CoCp2 adsorbed on chlorinated monoclinic HfO2(-111), with 2.3 terminal Cl and 6.9 bridging Cl per nm², intact molecule, surface coverage 0.76 nm^-2 by r2SCAN+rVV10 (remark: the gap nearly closes, so it's sensitive to the cell and method) → deformation energy of the surface 0.08 eV, E$_{def}$(adsorbate) 0.05 eV, interaction energy between the deformed adsorbate and the deformed surface -0.83 eV, E$_{ads}$,nl (nonlocal dispersion part of the adsorption energy) -0.39 eV
WCl$_5$ on Cl-terminated Si(111), all top-layer Si dangling bonds capped by Cl, intact molecule, surface coverage 0.87 nm^-2 by r2SCAN+rVV10 → deformation energy of the surface 0.00 eV, E$_{def}$(adsorbate) 0.00 eV, interaction energy between the deformed adsorbate and the deformed surface -0.37 eV, E$_{ads}$,nl (nonlocal dispersion part of the adsorption energy) -0.28 eV, zero-point vibrational energy difference upon adsorption 0.01 eV, highest-frequency harmonic mode of the adsorbate 419 cm^-1
MoCl$_5$ adsorbed on a bare GaAs(110) slab, intact molecule, surface coverage 0.74 nm^-2 by r2SCAN+rVV10 (remark: partly dissociated, with a bond stretched by over 18%) → deformation energy of the surface 2.09 eV, E$_{def}$(adsorbate) 2.48 eV, interaction energy between the deformed adsorbate and the deformed surface -6.71 eV, E$_{ads}$,nl (nonlocal dispersion part of the adsorption energy) -0.58 eV, zero-point vibrational energy difference upon adsorption 0.01 eV, highest-frequency harmonic mode of the adsorbate 391 cm^-1
SF6 adsorbed on bare β-Si3N4(0001), coverage 0.67 per nm², intact by r2SCAN+rVV10 (remark: the surface is metastable, as it has a lower form; at best metastable, as a reacted form is lower in r2SCAN+rVV10) → deformation energy of the surface 0.09 eV, E$_{def}$(adsorbate) 0.28 eV, interaction energy between the deformed adsorbate and the deformed surface -0.82 eV, E$_{ads}$,nl (nonlocal dispersion part of the adsorption energy) -0.26 eV